Computed values

the gas-phase reaction SiCl3(NH2) → SiCl2(NH2) + Cl / r2SCAN-D4//PBE0-D3(BJ) / bond dissociation enthalpy at 298 K: 449.5 kJ/mol
tantalum [Im-3m, #229], W(Ta) defect / RPBE + defect scattering theory / residual resistivity per atomic percent in the dilute limit: 0.570 μΩ cm per at.%
methylated amorphous SiO2 (a model of SiOCH), with 2.8 Si-CH3 and 1.4 OH per nm², reaction C-H* + RuO4 → C-(RuO4·H)* at a full inhibitor layer of butylphosphonic acid (bound by BuPO3H2 + OH* → PC4H10O3* + H2O; 0.7 per nm²), 1.45 nm² cell / ωB97M-V//r2SCAN+rVV10 (remark: not checked against measurements; its electronic state is in doubt; one patch of a glass that a learned potential made; the slab may have a lower form) / saddle-point energy relative to the isolated reactants: 0.94 eV / activation barrier relative to the adsorbed state: 1.34 eV / shift of the transition-state energy by the inhibitor, inhibited less uninhibited surface, each at its best site: 0.15 eV
gaseous Ni(MeCp)H, name: hydrido(methylcyclopentadienyl)nickel / ωB97M-V//ωB97X-D3(BJ) / spin multiplicity of the ground state: 3
O_i in a-In-Ga-Zn-O (In:Ga:Zn = 1:1:2), site whose relaxed q = 0 state is a peroxy group, bonds in Å: first O to Ga 1.94, Zn 1.98 and Zn 2.24, second O to Zn 2.09 and 2.22 / HISS (remark: a learned potential made the glass; not checked against measurements, and a related check on crystals missed; a single hole may be bound too weakly; one site in one model) / defect correlation energy U_eff: -1.19 eV
the aqueous equilibrium [Zn(H2O)6]²⁺ + C4H4O4²⁻ ⇌ [Zn(C4H4O4)(H2O)5] + H2O, ligand, in any protonation state: succinate / r2SCAN-D4/SMD//B3LYP-D4 with 12 explicit outer waters (remark: the same calculation in ωB97M-V/SMD missed its lab check; the method's mean absolute error on like measurements is 1.9 log units) / log10 of the complex formation constant at 25 °C: 6.2
a-InGaZnO4, O atom (bonded to 1 In, 1 Ga and 1 Zn; to 1 In, 1 Ga and 2 Zn without the defect; 3.67 Å from the defect) at an O vacancy (charge +2; the missing O was bonded to 1 In, 1 Ga and 1 Zn; nearest metals In at 2.2 Å, Ga at 2.4 Å, Zn at 2.7 Å, Zn at 2.8 Å and In at 3.2 Å) / r2SCAN (remark: such values missed their lab check; a learned potential made the glass) / ¹⁷O C_Q: 5.13 MHz / quadrupolar asymmetry: 0.37
bare Mo(110) surface, reaction MoO2Cl2 → MoO2Cl2* (between the inhibitors) at a full inhibitor layer of hexafluoroacetylacetone (enol) (bound by Hhfac → C5HO2F6* + ½ H2; 2.6 per nm²), 1.54 nm² supercell, gas pressure 10 Pa / transition-state theory on rev-vdW-DF2//r2SCAN+rVV10 (remark: not checked against measurements; from a constrained structure, not a true saddle; the inhibitors move aside, over an unknown barrier; the top may be a constrained point on the way into the layer; with estimated vibrations) / log10 of the net turnover frequency in s⁻¹ at 250 °C, neglecting competing reactions: -10.8 / log10 of the net turnover frequency in s⁻¹ at 400 °C, neglecting competing reactions: -8.5 / log10 of the net turnover frequency in s⁻¹ at 550 °C, neglecting competing reactions: -7.0
Rh (fcc) Σ=3 asymmetric tilt boundary, GB planes (22-1)/(001), rotation axis [1-10] / r2SCAN (remark: not checked against measurements) / work of separation: 3.99 J m⁻²
RuAl [Pm-3m], antisite disorder, long-range order parameter 0.00, where 1 is ordered and 0 random / PBEsol (remark: a cell changed shape, which a film might not allow) / minimum interatomic distance r_min for Al-Al pairs: 2.47 angstrom / d_min(Al–Ru): 2.38 angstrom / minimum interatomic distance r_min for Ru-Ru pairs: 2.48 angstrom
H-terminated Si(110) (one H per top-layer Si atom), reaction Si-H* + SiCl4 → Si-SiCl3* + HCl, 1.25 nm² supercell, gas pressure 10 Pa / transition-state theory on optB88-vdW//r2SCAN+rVV10 (remark: r2SCAN+rVV10 missed its lab check on sticking probabilities; with estimated vibrations) / log10 of the rate constant from the adsorbed state in s⁻¹ at 250 °C: -13.7
a-Ga-Zn-O (Ga:Zn = 5:1) containing an H_i defect, in charge state +1, bonded as H–O(Ga)2 with O–Ga distances 1.86, 2.04 Å, next O 1.55 Å from H / r2SCAN (remark: a learned potential made the glass; this method's wavenumbers just missed their lab check) / harmonic O-H stretching frequency: 2851 cm^-1 / length of the O–H bond: 1.007 angstrom / net atomic charge of H from Bader analysis: 0.63 e